compound; space group; method; formation enthalpy [eV per atom]
CuIn; C2/m; DFT-r2SCAN; -0.03
Ba2Sr6Pt; Fm-3m; DFT-r2SCAN; -0.27